monoclinic Tl₃Ca₂USe₆ [C2/m] by hybrid DFT (HSE06) -> theoretical energy band gap 1.66 eV
CaY2Si2 [P4/mbm] by hybrid DFT (HSE06) -> theoretical energy band gap 0.00 eV
rhombohedral Ra₂CuO₂Br [R3̄m] by hybrid DFT (HSE06) -> theoretical energy band gap 3.50 eV
hexagonal Ba₇Br₂Cl₁₂ [P6̄] by hybrid DFT (HSE06) -> theoretical energy band gap 5.92 eV
trirutile CrTa₂O₆ [P4₂/mnm] by hybrid DFT (HSE06) -> theoretical energy band gap 0.00 eV
orthorhombic RbNa₂Sn₂Cl₇ [Imm2] by hybrid DFT (HSE06) -> theoretical energy band gap 2.57 eV
monoclinic CaCrF₅ [C2/c] by hybrid DFT (HSE06) -> theoretical energy band gap 5.18 eV
monoclinic Cd₃Ga₂Cl₈ [C2/m] by hybrid DFT (HSE06) -> theoretical energy band gap 3.57 eV
monoclinic CuAu₂F₁₂ [C2/c] by hybrid DFT (HSE06) -> theoretical energy band gap 3.18 eV
orthorhombic HfNb₃B₄ [Pmm2] by DFT (r2SCAN) -> theoretical energy band gap 0.00 eV
SrMgCo(PO4)2 [P-1] by hybrid DFT (HSE06) -> theoretical energy band gap 4.83 eV
triclinic K₂PdS₈O₂₆ [P1̄] by hybrid DFT (HSE06) -> theoretical energy band gap 3.81 eV